Simulation summary

compound	space group	case	measured	functional	remark	result
rhombohedral SrRh$_{2}$Zn	R$\bar{3}$m, #166	-	-	vdW-DF-cx	-	density of states within about 0.2 eV of the Fermi energy 0.775 states/eV per atom; ⟨v$_{F}$⟩ 2.191 10⁵ m/s
orthorhombic Fe$_{5}$Ga	Cmmm, #65	biaxial ε$_{∥}$ = -1.6%, (001) plane	-	LDA	-	density of states within about 0.2 eV of the Fermi energy 0.937 states/eV per atom; spin polarization P close to the Fermi level -12.33 %; maximum spin magnetic moment on a single atom 2.268 μ_B
tetragonal Ca$_{4}$BiTe$_{2}$Br	I4/mmm, #139	-	-	GAM	doubtful	directionally averaged hole effective mass (harmonic mean) 0.447 m_e
trigonal Hg$_{2}$Cd$_{4}$SeTe$_{5}$	P3m1, #156	-	-	PBEsol	-	modulus of rigidity (Hill average) 13.25 GPa; Hill Young's modulus E$_{H}$ 36.00 GPa; c$_{11}$ 60.57 GPa; c$_{12}$ 35.82 GPa; c$_{13}$ 28.83 GPa; c$_{33}$ 72.07 GPa
orthorhombic SrCu$_{3}$S$_{2}$O$_{2}$	Amm2, #38	-	-	HSE06	doubtful: it relaxed to a cell whose proportions differ from the given one's by over 8%	enthalpy of formation -0.71 eV/atom
tetragonal VTa$_{2}$Mo	P4/mmm, #123	-	-	PBEsol	-	θ$_{D}$^el 260.1 K
tetragonal MgCu$_{2}$HfTe$_{4}$	I$\bar{4}$2m, #121	biaxial ε$_{∥}$ = -1%, (001) plane	-	PBEsol	-	V/N 28.9 Å^3/atom
tetragonal Sc$_{2}$GaSi$_{2}$	P4/mbm, #127	-	-	r2SCAN+SOC	-	enthalpy of formation -0.70 eV/atom
tetragonal CaAuRuSi$_{2}$	I$\bar{4}$m2, #119	-	-	MACE-MPA-0 (machine-learned potential)	without LO-TO splitting	highest optical phonon frequency at Γ 358 cm⁻¹
wurtzite aluminium antimonide	-	-	AlSb (F-43m): band gap 1.63 eV (300 K)	DD-RSH-CAM	-	calculated bandgap energy 1.57 eV
monoclinic TiVGe$_{2}$Si$_{2}$	C2, #5	-	-	PBEsol	-	λ 0.194; conduction-electron mean free path at 300 K 13.32 nm
monoclinic Hg$_{3}$NBr$_{3}$	Pm, #6	-	-	PET-OMat-S (machine-learned potential)	-	frequency of the lowest Γ-point optical mode (negative values denote imaginary frequencies) 15.47 cm⁻¹
rhombohedral In$_{2}$Al$_{5}$As$_{5}$P$_{2}$	R3m, #160	-	-	PBEsol	-	frequency of the lowest Γ-point optical mode (negative values denote imaginary frequencies) 30.55 cm⁻¹
monoclinic HfTiWSi$_{6}$	P2, #3	-	-	PET-OMAD-S (machine-learned potential)	-	V/N 14.2 Å^3/atom
rhombohedral calcium metagermanate (CaGeO$_{3}$)	R$\bar{3}$, #148	-	-	PBEsol	without LO-TO splitting	highest optical phonon frequency at Γ 679 cm⁻¹
tetragonal HfZrSn	P4/nmm, #129	-	-	r²SCAN	-	density of states within about 0.2 eV of the Fermi energy 0.696 states/eV per atom
trigonal SrGeSO$_{6}$	P312, #149	-	-	PBEsol	-	static dielectric constant 10.6
hexagonal ScTa$_{5}$	P$\bar{6}$2m, #189	-	-	LAK	-	enthalpy of formation 0.26 eV/atom
rhombohedral ordered In$_{0.75}$Al$_{0.25}$Sb$_{0.25}$As$_{0.75}$	R3m, #160	-	-	PET-OMat-S (machine-learned potential)	-	enthalpy of formation -0.23 eV/atom
Sr2MoWO8	I-4	-	-	WC	doubtful	conduction-band effective mass 3.14 m_e
triclinic manganese(II) orthovanadate (Mn$_{3}$V$_{2}$O$_{8}$)	P$\bar{1}$, #2	-	-	r²SCAN	-	net magnetization 1.15 μB per atom
monoclinic Zn$_{3}$SeS$_{2}$	Cc, #9	-	-	r²SCAN	-	average high-frequency dielectric constant 5.753; polarization-averaged long-wavelength refractive index 2.399
orthorhombic WTiV$_{2}$C$_{4}$	Pmm2, #25	-	-	HSE06	doubtful: it includes the strain energy of another functional's geometry	enthalpy of formation -0.15 eV/atom
tetragonal BaMg$_{6}$In$_{2}$	P4/mmm, #123	-	-	PET-OMat-S (machine-learned potential)	without LO-TO splitting	highest optical phonon frequency at Γ 232 cm⁻¹